[r2SCAN+rVV10] tantalum ruthenium cobalt silicide Ta₂RuCoSi₂ (space group R3̄m): electronic density of states near the Fermi level (within about 0.2 eV) = 0.797 states/eV per atom
[HSEsol] intermetallic TaRhAl₂ (space group P4/mmm), (110) face, 4.1 Å film (remark: doubtful): electronic density of states near the Fermi level (within about 0.2 eV) = 0.531 states/eV per atom
[HSEsol+SOC] intermetallic TaWMo, (100) thin film, about 13 Å thick, with Ti for the outermost Mo: electronic density of states near the Fermi level (within about 0.2 eV) = 0.606 states/eV per atom
[LDA] intermetallic Ta₃NbV (space group C2/m): electronic density of states near the Fermi level (within about 0.2 eV) = 1.455 states/eV per atom
[PBEsol] intermetallic TiBi₂ (space group I4/mcm), (101) face, 8.9 Å film: electronic density of states near the Fermi level (within about 0.2 eV) = 0.784 states/eV per atom
[TM] TiPdAu2 (space group Pmmn): electronic density of states near the Fermi level (within about 0.2 eV) = 0.621 states/eV per atom
[r2SCAN] Mg2Rh6C (space group Fm-3m), (111) surface, 9.0 Å film: electronic density of states near the Fermi level (within about 0.2 eV) = 0.686 states/eV per atom
[r2SCAN] intermetallic TaNb₆Co₆ (space group R3̄m), (101̄1) face, 4.2 Å film: electronic density of states near the Fermi level (within about 0.2 eV) = 0.776 states/eV per atom, spin polarization near the Fermi level = -11.28 %, highest spin moment of any atom = 1.701 μ_B
[r2SCAN+rVV10] yttrium cobalt aluminum carbide YCo₂AlC (space group Cmcm): electronic density of states near the Fermi level (within about 0.2 eV) = 0.510 states/eV per atom
[PBEsol] strontium silver germanide SrAg₄Ge₂ (space group Cmmm): electronic density of states near the Fermi level (within about 0.2 eV) = 0.319 states/eV per atom, G_VRH = 31.21 GPa, Hill Young's modulus E_H = 82.73 GPa, ν_VRH = 0.325, aggregate compressional wave velocity V_P = 3.880 km s⁻¹, transverse elastic wave velocity in the polycrystal = 1.974 km s⁻¹
[PBEsol] Si₃CSn₂ (space group Cm), (010) face, 7.7 Å film: electronic density of states near the Fermi level (within about 0.2 eV) = 0.437 states/eV per atom
[HSEsol] Ti2V4W3 (space group P-3m1), (10-10) surface, 11.3 Å film: electronic density of states near the Fermi level (within about 0.2 eV) = 0.906 states/eV per atom